ωB97M-V/C-PCM//B3LYP-D4 predicts that the breaking of the silicon–silicon bond in SiH(GeH₃)(SiH₃)-SiH₃ (a molecular model of SiGe) by reaction with liquid water (extra explicit H2O: 3, medium: pure water, mechanism: direct with no adduct) (remark: this method missed its lab check) has a Gibbs energy of the reactant complex relative to the separated reactants (25 °C) of 34.6 kJ/mol, a Gibbs energy of the transition state relative to the separated reactants (Si-O forms, Si-Si breaks and 4 H transfers, 25 °C) of 153.6 kJ/mol and a Gibbs energy of the product complex relative to the separated reactants (25 °C) of -31.0 kJ/mol.
ωB97M-V/SMD//B3LYP-D4 gives Si-O bond breaking by acid hydrolysis (H₃O⁺, aqueous) in the Si(OH)F₂-OSi(OH)₃ cluster model of SiO₂ (plus 3 explicit H2O, etchant conc. 1 M, proceeding associatively) (remark: this method missed its lab check; probably too high, as the hydronium must stay beside the bond) a Gibbs energy of the reactant complex relative to the separated reactants (25 °C) of 25.5 kJ/mol, a Gibbs energy of the first transition state relative to the separated reactants (Si-O forms, 25 °C) of 54.5 kJ/mol, a Gibbs energy of the first intermediate relative to the separated reactants (adduct, 25 °C) of 47.8 kJ/mol, a Gibbs energy of the second transition state relative to the separated reactants (H transfer, 25 °C) of 74.2 kJ/mol, a Gibbs energy of the second intermediate relative to the separated reactants (adduct, 25 °C) of 71.5 kJ/mol and a Gibbs energy of the third transition state relative to the separated reactants (H transfer, 25 °C) of 74.3 kJ/mol.
r²SCAN-D4/SMD//B3LYP-D4 predicts that the aqueous cleavage of the Ga-O bond of Ga(OH)2(H2O)-OSn(OH)3 (a cluster model of an oxide of In, Ga, Zn or Sn, such as IGZO or ITO) by water (microsolvated by 3 additional waters, hydrolysis in pure water) (remark: this method missed its lab check; includes the metal's uptake of water; the metal may hold too few waters; forms with a further bridge, which can be much lower, were left out) has a Gibbs energy of the reactant complex relative to the separated reactants (25 °C) of -55.3 kJ/mol, a Gibbs energy of the transition state relative to the separated reactants (Ga-O breaks, 25 °C) of -29.3 kJ/mol and a Gibbs energy of the product complex relative to the separated reactants (25 °C) of -51.5 kJ/mol.
DLPNO-CCSD(T)/CBS//B3LYP-D4 plus ωB97M-V/SMD solvation gives the aqueous SiF₃-CH₂SiH₃ + OH⁻ reaction (Si-C bond broken, SiC or SiCO cluster model) (plus 3 explicit H2O, etchant conc. 1 M, proceeding associatively) (remark: this method missed its lab check) a Gibbs energy of the reactant complex relative to the separated reactants (25 °C) of 32.2 kJ/mol, a Gibbs energy of the intermediate relative to the separated reactants (adduct, 25 °C) of -52.6 kJ/mol, a Gibbs energy of the second transition state relative to the separated reactants (Si-O forms, Si-C breaks and H transfer, 25 °C) of 93.0 kJ/mol and a Gibbs energy of the product complex relative to the separated reactants (25 °C) of -145.8 kJ/mol.
LC-ωPBE-D3(BJ)/SMD//B3LYP-D4 gives Si–O bond cleavage in Si(OSiH₃)(OH)₂-OSiH₃ (SiO₂ cluster model) by HF₂⁻ and NH₄⁺ in aqueous solution (3 additional explicit water molecules, 1 M preassociated etchant, associative pathway) (remark: this method missed its lab check) a Gibbs energy of the reactant complex relative to the separated reactants (25 °C) of 15.4 kJ/mol, a Gibbs energy of the first transition state relative to the separated reactants (Si-F forms, 25 °C) of 60.1 kJ/mol, a Gibbs energy of the first intermediate relative to the separated reactants (adduct, 25 °C) of 34.2 kJ/mol, a Gibbs energy of the second intermediate relative to the separated reactants (adduct, 25 °C) of 42.1 kJ/mol and a Gibbs energy of the product complex relative to the separated reactants (25 °C) of 24.0 kJ/mol.
r²SCAN-D4/SMD//B3LYP-D4 gives the aqueous cleavage of the Si-N bond of Si(OH)3-NH2 (a cluster model of silicon nitride) by F⁻ (1 further explicit water, etchant at 1 mol/L, associative path) (remark: this method missed its lab check; with so few waters the separated reactants lie too high, so the etchant seems too reactive) a Gibbs energy of the reactant complex relative to the separated reactants (25 °C) of -17.7 kJ/mol, a Gibbs energy of the first transition state relative to the separated reactants (Si-F forms, 25 °C) of 6.2 kJ/mol, a Gibbs energy of the first intermediate relative to the separated reactants (adduct, 25 °C) of -8.4 kJ/mol, a Gibbs energy of the second transition state relative to the separated reactants (H transfer, 25 °C) of 0.1 kJ/mol, a Gibbs energy of the second intermediate relative to the separated reactants (adduct, 25 °C) of -3.3 kJ/mol and a Gibbs energy of the third intermediate relative to the separated reactants (adduct, 25 °C) of -10.7 kJ/mol.
PBE0-D3(BJ)/SMD//B3LYP-D4 gives silicon–fluorine bond hydrolysis in SiH₃-F by liquid water (associative pathway in pure water, 3 extra explicit H2O) (remark: this method missed its lab check) a Gibbs energy of the reactant complex relative to the separated reactants (25 °C) of 19.7 kJ/mol, a Gibbs energy of the first intermediate relative to the separated reactants (adduct, 25 °C) of 17.2 kJ/mol, a Gibbs energy of the second intermediate relative to the separated reactants (adduct, 25 °C) of 55.8 kJ/mol and a Gibbs energy of the product complex relative to the separated reactants (25 °C) of 18.3 kJ/mol.
LC-ωPBE-D3(BJ)/SMD//B3LYP-D4 predicts that the aqueous Si(OH)₃-C(SiH₃)₃ + OH⁻ reaction (Si-C bond broken, SiC or SiCO cluster model) (plus 3 explicit H2O, etchant conc. 1 M, proceeding associatively) (remark: this method missed its lab check) has a Gibbs energy of the reactant complex relative to the separated reactants (25 °C) of -13.6 kJ/mol, a Gibbs energy of the first transition state relative to the separated reactants (Si-O forms, 25 °C) of 47.7 kJ/mol, a Gibbs energy of the intermediate relative to the separated reactants (adduct, 25 °C) of 21.0 kJ/mol, a Gibbs energy of the second transition state relative to the separated reactants (Si-C breaks and H transfer, 25 °C) of 58.6 kJ/mol and a Gibbs energy of the product complex relative to the separated reactants (25 °C) of -72.0 kJ/mol.
ωB97M-V/SMD//B3LYP-D4 gives the aqueous cleavage of the Si-N bond of Si(SiH3)(NH2)2-NHSiH3 (a cluster model of silicon-rich nitride) by HF (plus 3 explicit H2O, etchant conc. 1 M, proceeding associatively) (remark: this method missed its lab check) a Gibbs energy of the reactant complex relative to the separated reactants (25 °C) of 8.5 kJ/mol, a Gibbs energy of the first intermediate relative to the separated reactants (adduct, 25 °C) of -46.6 kJ/mol, a Gibbs energy of the second intermediate relative to the separated reactants (adduct, 25 °C) of 1.9 kJ/mol, a Gibbs energy of the third transition state relative to the separated reactants (Si-O forms, 25 °C) of 25.9 kJ/mol, a Gibbs energy of the third intermediate relative to the separated reactants (adduct, 25 °C) of -46.9 kJ/mol and a Gibbs energy of the fourth intermediate relative to the separated reactants (adduct, 25 °C) of -12.6 kJ/mol.
LC-ωPBE-D3(BJ)/SMD//B3LYP-D4 predicts that In-O bond breaking by acid hydrolysis (H₃O⁺, aqueous) in the In(OH)F(H₂O)-OIn(OH)₂(H₂O) cluster model of In₂O₃ (hydrolytic pathway, 1 M etchant, 3 added explicit waters) (remark: this method missed its lab check; includes the metal's uptake of water; the metal may hold too few waters; forms with a further bridge, which can be much lower, were left out) has a Gibbs energy of the reactant complex relative to the separated reactants (25 °C) of -74.7 kJ/mol, a Gibbs energy of the transition state relative to the separated reactants (In-O breaks, 25 °C) of -20.7 kJ/mol and a Gibbs energy of the product complex relative to the separated reactants (25 °C) of -42.3 kJ/mol.
PBE0-D3(BJ)/SMD//B3LYP-D4 predicts that Si–O bond scission in aqueous Si(OH)₃-OSiH₃, a molecular model of SiO₂, by H2O with the aid of NH₃ (plus 3 explicit H2O, etchant conc. 1 M, proceeding associatively) (remark: this method missed its lab check) has a Gibbs energy of the reactant complex relative to the separated reactants (25 °C) of 3.0 kJ/mol, a Gibbs energy of the first transition state relative to the separated reactants (Si-O forms and H transfer, 25 °C) of 56.1 kJ/mol, a Gibbs energy of the intermediate relative to the separated reactants (adduct, 25 °C) of 40.0 kJ/mol, a Gibbs energy of the second transition state relative to the separated reactants (Si-O breaks, 25 °C) of 59.0 kJ/mol and a Gibbs energy of the product complex relative to the separated reactants (25 °C) of 10.7 kJ/mol.
PBE0-D3(BJ)/SMD//B3LYP-D4 gives the aqueous cleavage of the Al-N bond of Al(OH)2(H2O)-NHAl(OH)2(H2O) (a cluster model of AlN) by HF2⁻ (3 further explicit waters, etchant at 1 mol/L, a path on which the metal first binds the new group) (remark: this method missed its lab check; includes the metal's uptake of water; the metal may hold too few waters; forms with a further bridge, which can be much lower, were left out) a Gibbs energy of the reactant complex relative to the separated reactants (25 °C) of -8.7 kJ/mol, a Gibbs energy of the first transition state relative to the separated reactants (Al-F forms, 25 °C) of 24.9 kJ/mol, a Gibbs energy of the first intermediate relative to the separated reactants (with the bond whole and a new group other than water on the metal, 25 °C) of -36.4 kJ/mol, a Gibbs energy of the second transition state relative to the separated reactants (Al-F forms, 25 °C) of 7.4 kJ/mol, a Gibbs energy of the second intermediate relative to the separated reactants (with the bond whole and a new group other than water on the metal, 25 °C) of -58.3 kJ/mol and a Gibbs energy of the third transition state relative to the separated reactants (Al-N breaks, 25 °C) of -17.6 kJ/mol.